Computed values

Formula, Space group, Case, Method, Remark, Eigenvalue of A(²⁹Si) closest to zero [MHz], Median-magnitude eigenvalue of A(²⁹Si) [MHz], Largest-magnitude principal component of A(²⁹Si) [MHz]
4H-silicon carbide, -, "Ti–Si defect pair (Ti_Si–Si_C), 4H polytype, charge +3, spin 1/2, on the quasi-cubic site of C and the quasi-cubic site of Si, about Cs symmetry, nucleus: Si with 3 C at 1.78 to 1.88 Å and 1 Ti at 2.25 Å, 2.25 Å from the atom with the most spin", HSE06, the ground state is unsure; the isotropic part lacks core polarization, 15.0, 15.4, 25.3
alpha-quartz silica, "P3221, no. 154", "O–S defect pair (O_i–S_O), charge -1, spin 1/2, about C1 symmetry, nucleus: Si with 4 O at 1.64 to 1.77 Å and 1 S at 2.09 Å, 2.09 Å from the atom with the most spin", HSE06, this charge is never the stable one; the isotropic part lacks core polarization, 12.2, 14.7, 15.4
diamond cubic silicon, "Fd-3m, no. 227", "Sb–Au defect pair (Sb_Si–Au_Si), charge +1, spin 1/2, about Cs symmetry, nucleus: Si with 4 Si at 2.34 to 2.36 Å, 3.75 Å from the atom with the most spin", HSE06, the ground state is unsure; the isotropic part lacks core polarization, -10.2, -10.5, -22.4
zinc-blende SiGe, F-43m, "Fe on Si's site, an ordered alloy, charge -2, spin 2, about Td symmetry, nucleus: Si with 4 Ge at 2.38 to 2.40 Å, 3.94 Å from the atom with the most spin, mean of 12 alike", HSE06, "rough, as it's sensitive to the k-mesh; the isotropic part lacks core polarization", -4.32, -4.35, -7.06